Computed values

zinc blende Al0.67Sc0.33N co-doped with 4.17% Ca and 4.17% Hf on the cation sites, stress-free, one quasi-random Al28Sc16Hf2Ca2N48 cell by r2SCAN meta-GGA (remark: not checked against measurements) → a-axis lattice constant 4.595 angstrom
a-InGaO (In:Ga = 1:1), Ga atom (bonded to 4 O; 3.96 Å from the defect) at an O vacancy holding one H (charge +1; as H on metal; the missing O was bonded to 1 In and 2 Ga; nearest metals Ga at 1.6 Å, In at 2.2 Å, Ga at 2.8 Å, In at 3.4 Å and Ga at 3.6 Å) by r2SCAN meta-GGA (remark: not checked against measurements; a learned potential made the glass; includes a lasting rearrangement of the glass; without the cell's charged background, about 0.2 eV higher per unit of positive charge; with the core hole its sign may differ) → Ga 1s binding energy shift without final-state effects, relative to the Ga average in the defect-free film 0.28 eV, defect-induced initial-state shift in the Ga 1s binding energy of the same atom -0.04 eV
α-gallium mononitride, Ca dopant on a Ga site paired with a Zn dopant on a Ga site (Ca_Ga–Zn_Ga), charge -1, spin 1/2, about Cs symmetry, nucleus: Ga with 4 N at 1.94 to 1.95 Å, 3.35 Å from the atom with the most spin by DD-PBE0 on HSE06 geometries → ⁶⁹Ga quadrupole coupling constant 3.94 MHz, atomic spin population (Voronoi partitioning) -0.002 electrons
orthorhombic (Pca2_1) ZrO2(001) ferroelectric capacitor with W(110) electrodes at zero bias, 8 cation planes thick, bcc W strained to fit the film, abrupt single-domain model, polarization counted from cubic fluorite, with 1 O removed for each outermost cation at its top interface, polarized toward the top interface, planes counted from the interface that the polarization points away from by r2SCAN+rVV10 (remark: not checked against measurements) → local density of states at the Fermi energy in cation plane 7 0.056 per eV per cation, local density of states at the Fermi energy in cation plane 8 0.39 per eV per cation
a-GaZnO (Ga:Zn = 5:1), O atom (bonded to 3 Ga at 1.85 to 2.07 Å), defect-free, quenched sample 6 by HSE06 on r2SCAN geometries (remark: such values missed their lab check; a learned potential made the glass) → ¹⁷O quadrupolar coupling constant C_Q 5.23 MHz
zircon-type hafnium(IV) silicate, B dopant on a Si site paired with an Y dopant on a Hf site (B_Si–Y_Hf), in its lowest form at each charge by HSE06 hybrid DFT (remark: the supercell may bias an open shell's anisotropy; not checked against measurements) → CTL (0/-1) referenced to the valence band edge, cell volume changed hydrostatically by -1.5% 1.492 eV, (0/-1) charge transition level above the VBM at -2% biaxial strain in the (001) plane 1.508 eV, defect level E(0/-1) − Ev in the most stable orientation, uniaxially stressed along [100] to -1% strain 1.563 eV
the reaction HCOOH* → HCO* + OH* on Mo(110) precovered with 2.3 (EtCp) per nm², 1.75 nm² cell by optB88-vdW//rev-vdW-DF2 (remark: not checked against measurements) → reaction energy for separately adsorbed reactants and products -1.31 eV
the gas-phase dissociative ionization e⁻ + Co(EtCp)F → Co(EtCp) + F⁺ + 2 e⁻ by B2GP-PLYP-D3(BJ)//ωB97X-D3(BJ) (remark: not checked against measurements) → minimum energy thermochemically required for the reaction at 0 K 22.45 eV
rhombohedral bismuth triselenide, Cr interstitial defect (Cr_i) by HSE06 hybrid DFT (remark: this charge state isn't settled) → distance between Cr and its nearest neighbor Se in the +3 charge state 2.61 angstrom, distance between Cr and its nearest neighbor Se in the +2 charge state 2.64 angstrom
a-InGaO (In:Ga = 1:2), Ga atom (bonded to 4 O at 1.83 to 1.95 Å), defect-free, quenched sample 3 by HSE06 on r2SCAN geometries (remark: such values missed their lab check; a learned potential made the glass) → ⁷¹Ga QCC (C_Q) 23.5 MHz
bare Pt(111), O atom (bonded to C, and to Pt of the surface) of intact adsorbed acetic acid, coverage 0.94 per nm² by RPBE ΔSCF on r2SCAN+rVV10 geometries (remark: not checked against measurements) → O 1s binding energy shift relative to O bonded to C in gas-phase AcOH (work function of the adsorbate-free surface added) -0.78 eV
hexagonal niobium(III) nitride in P-6m2, hexagonal, Au hopping between interstitial positions by r2SCAN meta-GGA → Bader charge on Au in the most stable configuration -0.82 e, Au magnetic moment in the lowest-energy configuration 0.07 μB, relaxation volume in the lowest-energy state 28.1 Å³, d_min(Au-N) in the lowest-energy configuration 2.05 angstrom, d_min(Au-Nb) in the lowest-energy configuration 2.43 angstrom
additional S atom in a-TaN, in one cell, at the highest saddle of the easiest endless path, with nearby atoms N 1.65, Ta 2.42, Ta 2.59, Ta 2.60, Ta 2.67, Ta 2.86, Ta 3.05, Ta 3.07 Å away, without zero-point energy by r2SCAN meta-GGA (remark: not checked against measurements; the glass itself settled at a saddle, which makes this unsure; a most stable site has a host atom moved to another place, and a lower one may have been missed; for H in metallic glasses such barriers are mostly above the measured ones; a learned potential made the glass) → diffusion activation energy 4.43 eV
reaction Co(EtCp)2* → Co(cyclo[C(CHCH3)CHCHCHCH])(EtCp)* + H* on Co/Si-terminated CoSi2(110) by rev-vdW-DF2 (remark: this method missed its lab check) → energy barrier for the surface reaction from the adsorbed initial state 0.92 eV, transition-state energy relative to the gas-phase reactant -0.83 eV
SiO2 on the polar faces of 4H-SiC (model 4), C atom (bonded to 1 H at 1.07 Å and 3 Si at 1.82 to 1.85 Å; bonded to the added H; 1.5 Å into the 4H-SiC from the interface at the Si face (0001) of 4H-SiC) at a regular C-C bond with added 2 H (charge 0; 0.6 Å into the 4H-SiC from the interface at the Si face (0001) of 4H-SiC) in a stack by HSE06 ΔSCF (remark: atoms' shifts narrowly missed their lab check; one small model of the interface; the named bond stays whole, and another breaks) → C 1s binding energy shift with respect to the same atom without the defect -1.01 eV
O(ads) on WSi2(112) (tetragonal, Si termination, Si precoverage 16.9 nm⁻²), 1.24 nm² cell by r2SCAN+rVV10//rev-vdW-DF2 (remark: the same calculation in rev-vdW-DF2 missed its lab check on clean surfaces; the surface itself rearranges; the layer rearranges into a lower form than its reference; the layer has a lower arrangement that the search missed) → formation energy with H2O(g) and H2(g) as reference states -1.77 eV
a-GaZnO (Ga:Zn = 2:1), Ga atom (bonded to 4 O; 4.00 Å from the defect) at an O vacancy holding one H (charge +1; as H on metal; the missing O was bonded to 2 Ga and 2 Zn; nearest metals Ga at 2.2 Å, Zn at 2.4 Å, Ga at 2.4 Å, Zn at 2.6 Å and Ga at 3.5 Å) by r2SCAN meta-GGA (remark: not checked against measurements; a learned potential made the glass; without the cell's charged background, about 0.2 eV higher per unit of positive charge; with the core hole its sign may differ) → Ga 1s binding energy shift without final-state effects, relative to the Ga average in the defect-free film -0.27 eV, defect-induced initial-state shift in the Ga 1s binding energy of the same atom 0.05 eV
Ag segregated to the coincidence interface between Mo(001) and TiN(001), substituting for Mo 1.2 Å from the interface plane, one solute atom per 0.79 nm², matched at 8:9 surface cells, rotated by 45°, TiN strained by -0.7% and -0.7% by r2SCAN meta-GGA (remark: not checked against measurements; an idealized interface, with no sites tried inside the TiN) → energy of the segregated solute minus that of the solute on a substitutional site in bulk Mo -0.95 eV
GaAs(100)-(2 × 2) As-dimer surface, each dimer holding one H, etch step *Ga + *AsH + HF(g) + HF(g) → *Ga-F + *AsH-H + HF(g) (HF splitting its H-F bond over Ga and AsH, with a second HF as the proton's relay), 1.28 nm² cell by r2SCAN+rVV10 (remark: not checked against measurements) → coadsorption energy of the two molecules before reaction (negative = bound) -0.88 eV, overall reaction energy, separated reactants to separated products -0.25 eV, ΔE from separated reactants to adsorbed products, prior to desorption -0.74 eV, product desorption energy 0.50 eV
gas-phase dissociation SiF3(OtBu) → SiF3 + OtBu by CCSD(T)//ωB97X-D3(BJ) (remark: not checked against measurements) → bond strength (BDE, 0 K) 5.61 eV
cubic yttrium(III) oxide in Ia-3, cubic, Ge dopant on an Y site (Ge_Y), on the Y site with 6 O neighbours at a mean 2.28 Å, net spin 1 μB at charge 0 and 0 μB at charge -1 by r2SCAN + one-dimensional multiphonon theory with HSE06 coupling (remark: one charge is never the lowest (negative U); one vibration describes it poorly; such values missed their lab check badly, and real capture can be far faster) → direct MPE electron capture cross section at 300 K (initial charge 0) 2.7e-17 cm²
second transition state in the aqueous cleavage of the Si-H bond of Si(SiH3)3-H (a cluster model of silicon) by OH⁻, no further explicit waters, etchant at 1 mol/L, associative path; at this point: Si-H breaks and H transfer by B3LYP-D4/C-PCM → length of the Si–H bond to the leaving group 2.433 angstrom, imaginary frequency magnitude 330 cm^-1
I adatom on Rh(111) already carrying 9.9 CO species/nm², 1.01 nm² cell by rev-vdW-DF2 → sum of net atomic Bader charges over the adsorbate 0.13 e, change in work function due to adsorption -0.44 eV, highest harmonic vibrational frequency of the adsorbate 128 cm^-1
layered hexagonal phase of GaN containing magnesium at 16.7% and titanium at 16.7% of the cation sites, constrained to stay flat, clamped to the wurtzite phase's (0001) plane at -2% biaxial strain, one quasi-random Ga32Mg8Ti8N48 cell by DFT (PBEsol) (remark: not checked against measurements) → total energy relative to the wurtzite-structure film 469.8 meV per formula unit